Calculated properties

* bare Ir(111), Se atom (bonded to 2 H, and to Ir of the surface) of intact adsorbed H2Se, coverage 0.98 per nm²: r²SCAN ΔSCF on r²SCAN+rVV10 geometries (remark: not checked against measurements; at best metastable, as a reacted form is lower) E$_{B}$(Se 3d5/2) + Φ(adsorbate-free surface) − E$_{B}$(Se 3d5/2 of Se bonded to 2 H in gas-phase H$_{2}$Se) -0.72 eV, initial-state Se 3d5/2 binding energy shift (vs. Se bound to 2 H in gaseous H$_{2}$Se, work function of the adsorbate-free surface added) 2.65 eV, final-state (FS) term of the Se 3d5/2 CLS (ref. Se bound to 2 H in H$_{2}$Se gas, adsorbate-free surface WF added) -3.37 eV